DFT results

| Crystal | Case | Functional | Remark | Result |
|---|---|---|---|---|
| additional Cl atom in a-Ta50N32O18 | in one cell, at the most stable site, with nearby atoms Ta 2.56, Ta 2.58, O 2.78, O 2.90, O 2.91, Ta 3.13 Å away | r2SCAN | a most stable site has a host atom moved to another place, and a lower one may have been missed; a learned potential made the glass | lowest of the three normal-mode frequencies of chlorine in a rigid host 142 cm⁻¹; Cl vibrational frequency (host atoms fixed, middle of three modes) 224 cm⁻¹; Cl vib. freq. (highest of 3, fixed host) 280 cm⁻¹ |
| Cl occupying an interstitial site under the Si-terminated (021) face of C49-TiSi2 | axes a < c < b, 1.2 Cl atoms/nm², most stable site up to 2.37 Å deep | rev-vdW-DF2 | the real surface would probably be partly covered by its own adatoms; metastable, as a structure with a displaced host atom lies over 1 eV lower | lowest of the three Cl normal-mode frequencies in a rigid host 197 cm⁻¹; middle of the three vibrational frequencies of Cl (host atoms fixed) 275 cm⁻¹; frozen-host frequency of the hardest of the three vibrational modes of the chlorine atom 371 cm⁻¹ |